Calculated properties

compound & space group & case & method & remark & result \\
\hline
rhombohedral Se3 Te1 Zn4 & R3m, #160 & substitutional fluorine impurity at the selenium site (FSe), Wyckoff position 3a (0, 0, 0.56) & r2SCAN+rVV10 with HSE06 band edges & - & (+/-) thermodynamic transition level above the valence band edge 1.01 eV; (+/-) thermodynamic transition level below the conduction band edge 0.51 eV \\
tetragonal Al1 Cu2 In1 Te4 & I$\bar{4}$, #82 & indium-site vacancy (VIn) & r2SCAN+rVV10 with HSE06 band edges & further charges may be stable & (0/-) thermodynamic transition level above the valence band edge 0.05 eV; (0/-) thermodynamic transition level below the conduction band edge 1.50 eV; (-/2-) thermodynamic transition level above the valence band edge 0.38 eV; (-/2-) thermodynamic transition level below the conduction band edge 1.17 eV; (2-/3-) thermodynamic transition level above the valence band edge 0.73 eV; (2-/3-) thermodynamic transition level below the conduction band edge 0.82 eV \\